Calculated properties

Compound, Symmetry, Functional, Remark, Result
Co2Ru3Mn, Amm2, RPA@PBEsol, doubtful: it includes the strain energy of another functional's geometry, ΔE_f 0.09 eV atom⁻¹
Zn2MnPbBaAs2O2, I4mm, WC, -, DOS near E_F (about ±0.2 eV) 0.155 states/eV per atom; near-E_F spin polarization -32.17 %; largest local spin magnetic moment μ_spin 4.282 μ_B
Mo2V3, R-3m, PBEsol, -, mean atomic volume 13.8 A^3/atom
CrLiCs2H6, P-3m1, PBEsol+SOC, -, net magnetic moment μ 0.30 μB/atom